crystal; space group; case; functional; remark; calculated band gap [eV]; expt.
monoclinic BaCa2N6Si2Sr2; No. 15; -; HSE06; -; 2.80; -
orthorhombic LiO4SiTi; No. 20; nonmagnetic calculation; HSE06; -; 1.72; -
CuZn2AlSe4; I-42m; -; HSE06; -; 2.30; -
CuAl2Se4; I-42m; -; r²SCAN; -; 0.00; -
triclinic IO32Sr12Ta7; No. 1; -; HSE06; -; 5.06; -
monoclinic LiNa3O6Zr2; No. 12; -; G0W0 with spin-orbit coupling; -; 6.99; -
RbLa3Hf4Sb2Te2O24; P1; -; r²SCAN; -; 3.56; -
triclinic AsF10K2Sb; No. 2; -; HSE06; -; 5.05; -
monoclinic MgMo2O7 (magnesium dimolybdate); No. 14; -; HSE06; -; 5.11; -
trirutile Al2O6Te; -; -; G0W0 with spin-orbit coupling; -; 5.36; -
monoclinic BaKNaO2; No. 11; -; HSE06; -; 4.09; -
rhombohedral Ba5F12Tl2; No. 166; -; r²SCAN+rVV10; -; 3.58; -
tetragonal GeO4PdRb2; No. 84; -; HSE06; -; 3.21; -
Al15Ti8IrO40; Pm; -; HSE06; -; 2.92; -
monoclinic Ag12Ge6Mg5PbSe24; No. 5; -; HSEsol; -; 1.17; -
triclinic Cd2F7Pm; No. 2; -; HSE06; 4f levels left out; 5.57; -
NiTi11O24; Immm; -; r²SCANh; -; 1.17; -
trigonal SbSe6Zr2; No. 162; -; r²SCAN+rVV10; -; 0.00; -
tetragonal Nb3ScSe4Si4; No. 99; -; r²SCAN+rVV10; -; 0.00; -
rhombohedral TlSbF6 (thallium hexafluoroantimonate); No. 148; -; DD-r²SCANH with spin-orbit coupling; -; 7.90; -
orthorhombic Be3Se4Zn; No. 31; -; DD-r²SCANH with spin-orbit coupling; -; 4.25; -
triclinic PdPt3S4Sn4; No. 2; -; HSE06; -; 0.88; -
C15 CaIr2; -; -; r²SCAN; -; 0.00; band gap 0 eV (C15, a metal, no gap)
rhombohedral CaMgTe2; No. 166; -; an optimally tuned hybrid with spin-orbit coupling; -; 2.59; -
Ce5Cu2Th2O16; Fddd; -; r²SCAN+U; -; 1.44; -
hexagonal Ge2Ni3Sn; No. 191; -; LDA; -; 0.00; -
Rb2PaTaO6; Fm-3m; -; HSE06; -; 4.79; -
Mn3Co2; R-3m; -; OFR2; -; 0.00; -
monoclinic BiO6Sb2; No. 15; -; HSE06; -; 3.67; -
MgAl2Si10O24; P1; -; HSE06; -; 5.99; -
orthorhombic CHfN2Ti2; No. 71; -; r²SCAN; -; 0.00; -
orthorhombic Gd2O2(CO3) (gadolinium oxycarbonate); No. 63; -; HSE06; -; 5.84; -